First-principles data

## Cs2ZnHfS4 in Fddd, no. 70
r2SCAN+rVV10 results
theoretical least direct gap: 3.67 eV
theoretical band gap with spin-orbit coupling: 3.62 eV

## PtSbSe in P2_13, no. 198
HSE06 results
theoretical band gap: 0.00 eV

## MoRh3Ga2 in P4/mmm
r²SCAN results
nearest neighbours (Rh–Ga): 2.58 Å
nearest neighbours (Mo–Rh): 2.75 Å

## BaRuAgP in P4/nmm, no. 129
r²SCAN results
interband ε2 (3 eV): 9.4
interband ε2 (5 eV): 6.4

## YIn2CrS6 in R3
r²SCAN results
volume: 21.7 Å³/atom

## ScCd2Sn in P4/mmm, no. 123
r²SCAN results
field gradient Vzz (Sn): 21.6 ×10²¹ V/m²
field gradient's asymmetry (Sn): 0.00

## AgPuTeSe in C2/m, no. 12
r2SCAN+rVV10 results
distance to the next valence band of its spin: 0.01 eV

## Ca5CdO6 in C2/m, no. 12
r2SCAN shifted to the HSE06 gap results
refractive index at long wavelengths: 1.88
electronic permittivity: 3.55
refractive index at 589 nm: 1.92
birefringence at long wavelengths: 0.001
birefringence at 589 nm: 0.001
Abbe number: 36

## NbVO5 in P2_1/c, no. 14
HSE06 results
theoretical band gap: 3.39 eV

## HgPuBr6 in C2/m, no. 12
HSE06 results
theoretical band gap: 1.50 eV

## Nb4InC2O in P-6m2, no. 187
r²SCAN results
field gradient Vzz (In): -22.7 ×10²¹ V/m²
field gradient's asymmetry (In): 0.00
quadrupole coupling size (In): 424 MHz
highest NQR line (In): 70.7 MHz
field gradient Vzz (C): 0.37 ×10²¹ V/m²
field gradient's asymmetry (C): 0.00

## TiW4Cr in C2/m, no. 12
r²SCAN results
mean Bader basin volume (Ti): 9.4 Å³
mean Bader basin volume (W): 17.4 Å³
mean Bader basin volume (Cr): 11.9 Å³

## Ba2LaAg6 in P6/mmm
r²SCAN results
shear modulus: 14.0 GPa
Young's modulus: 37.8 GPa
Poisson ratio: 0.35
density: 7.04 g/cm³
hydrostatic bulk modulus: 38.2 GPa
universal anisotropy index: 0.47

## YSn2Ge in P4/mmm
r²SCAN results
states at the Fermi level: 0.49 per eV per atom

## C8H20Cl4CuN2O4 in P2_1/c, no. 14
r2SCAN+rVV10 results
site moments (Cu): 0.58 μB

## KZnAlF6 in Pnma, no. 62
r²SCAN results
volume: 12.8 Å³/atom

## LaMoO4Cl in P2_1/c, no. 14
r²SCAN results
volume: 16.1 Å³/atom

## LiEu(SO4)2 in P-4n2, no. 118
r²SCAN results
field gradient Vzz (Li): 0.17 ×10²¹ V/m²
field gradient's asymmetry (Li): 0.35
quadrupole coupling size (Li): 0.164 MHz
highest NQR line (Li): 0.084 MHz
field gradient Vzz (S): 1.96 ×10²¹ V/m²
field gradient's asymmetry (S): 0.33

## YNiRhGa2 in I-4m2, no. 119
r²SCAN results
electrons per atom (filled shells, Y 4d): 1.9
band centre from the Fermi level (filled shells, Y 4d): -2.57 eV
electrons per atom (filled shells, Ni 3d): 8.8
band centre from the Fermi level (filled shells, Ni 3d): -1.93 eV
electrons per atom (filled shells, Rh 4d): 8.4
band centre from the Fermi level (filled shells, Rh 4d): -2.74 eV

## C18H24Br4I2S8 in C2/m, no. 12
r2SCAN+rVV10 results
theoretical band gap: 0.56 eV

## Rb2YGaBr6 in P21/c
r2SCAN+rVV10 results
electron density of states mass: 1.2 m_e
effective density of conduction states at 300 K: 3.4e+19 per cm³
distance to the next conduction band: 0.00 eV
hole mass: 1.2 m_e
hole density of states mass: 1.8 m_e
effective density of valence states at 300 K: 6.2e+19 per cm³

## SrCa3V4O12 in Pm, no. 6
r2SCAN+U results
electron density of states mass: 1.3 m_e
effective density of conduction states at 300 K: 3.9e+19 per cm³
distance to the next conduction band of its spin: 0.62 eV
hole mass: 5.1 m_e
hole density of states mass: 12 m_e
effective density of valence states at 300 K: 1e+21 per cm³

## LaSiAs3 in Pna21
r²SCAN results
mean Bader charge (La): 1.69 e
mean Bader charge (Si): 1.38 e
mean Bader charge (As): -1.02 e

## Ni8Ge2Si in C2/m, no. 12
r²SCAN results
formation energy: -0.25 eV/atom

## LuVF7 in P21/m
r2SCAN+U results
mean Bader charge (Lu): 2.42 e
mean Bader charge (V): 2.47 e
mean Bader charge (F): -0.70 e

## MgCuAl4 in Cmcm, no. 63
r²SCAN results
electrons per atom (filled shells, Cu 3d): 9.7
band centre from the Fermi level (filled shells, Cu 3d): -4.61 eV
electrons per atom (filled shells, Al 3p): 2.4
band centre from the Fermi level (filled shells, Al 3p): -3.97 eV

## CaIn2Te4 in Cccm, no. 66
r2SCAN+rVV10 results
mean electron effective mass: 0.31 m_e

## AgPd2Te4 in P2/m, no. 10
r2SCAN+rVV10 results
elastic constant (C44): 22.1 GPa
elastic constant (C55): 16.7 GPa
elastic constant (C66): 18.8 GPa
elastic constant (C15): -10.1 GPa
elastic constant (C25): 0.2 GPa
elastic constant (C35): -8.0 GPa

## C26H29NO6 in P1, no. 1
r2SCAN+rVV10 shifted to the HSE06 gap results
refractive index at long wavelengths: 1.72
electronic permittivity: 2.95
refractive index at 589 nm: 1.75
birefringence at long wavelengths: 0.110
birefringence at 589 nm: 0.126
Abbe number: 32

## Sr3TaAs3O in Pnma, no. 62
r2SCAN+rVV10 results
hole mass (along c): 0.72 m_e
hole mass (along a): 0.82 m_e
hole mass (along b): 3.8 m_e

## Ag2Zn5 in R-3m, no. 166
r²SCAN results
mean Bader basin volume (Ag): 17.2 Å³
mean Bader basin volume (Zn): 14.2 Å³

## La3MgIn2 in P4/mmm
r²SCAN results
theoretical band gap: 0.00 eV